When a defect pair of a vacancy on the boron sublattice and a carbon-for-nitrogen substitution (V_B–C_N) in cubic BN (charge -1, spin 1/2, about Cs symmetry, nucleus: N with 3 B at 1.48 to 1.50 Å, 2.76 Å from the atom with the most spin) is calculated with HSE, the smallest-magnitude principal value of the ¹⁴N hyperfine tensor is -9.55 MHz, the ¹⁴N A-tensor eigenvalue of intermediate magnitude is -10.1 MHz, the largest-magnitude principal value of the ¹⁴N hyperfine tensor is -18.4 MHz and the part of the ¹⁴N hyperfine constant a_iso due to core-electron spin polarization is 2.42 MHz. We ran HSE on a defect pair of a calcium-for-aluminum substitution and a carbon-for-nitrogen substitution (Ca_Al–C_N) in Al1 N1 (charge +1, spin 1/2, about Cs symmetry, nucleus: N with 3 Al at 1.90 to 1.94 Å and 1 Ca at 2.23 Å, with the most spin) (remark: this charge is never the stable one) and found that its smallest-magnitude principal value of the ¹⁴N hyperfine tensor is -12.8 MHz, its ¹⁴N A-tensor eigenvalue of intermediate magnitude is -12.8 MHz, its largest-magnitude principal value of the ¹⁴N hyperfine tensor is 92.6 MHz and its part of the ¹⁴N hyperfine constant a_iso due to core-electron spin polarization is -34.9 MHz. When a defect pair of silicon on the nitrogen site and a boron-for-silicon substitution (Si_N–B_Si) in β-Si3N4 (charge +1, spin 1/2, on the N site with 3 Si at a mean 1.73 Å, about C1 symmetry, nucleus: N with 1 B at 1.51 Å and 2 Si at 1.74 to 1.75 Å, 2.78 Å from the atom with the most spin) is calculated with HSE, the smallest-magnitude principal value of the ¹⁴N hyperfine tensor is 20.6 MHz, the ¹⁴N A-tensor eigenvalue of intermediate magnitude is 21.0 MHz, the largest-magnitude principal value of the ¹⁴N hyperfine tensor is 39.8 MHz and the part of the ¹⁴N hyperfine constant a_iso due to core-electron spin polarization is -5.95 MHz. When a mercury-for-gallium substitution (Hg_Ga) in Ga1 N1 (charge 0, spin 1/2, about Cs symmetry, nucleus: N with 3 Ga at 1.94 to 1.95 Å and 1 Hg at 2.32 Å, with the most spin) is calculated with HSE, the smallest-magnitude principal value of the ¹⁴N hyperfine tensor is -4.75 MHz, the ¹⁴N A-tensor eigenvalue of intermediate magnitude is -4.79 MHz, the largest-magnitude principal value of the ¹⁴N hyperfine tensor is 80.7 MHz and the part of the ¹⁴N hyperfine constant a_iso due to core-electron spin polarization is -29.2 MHz.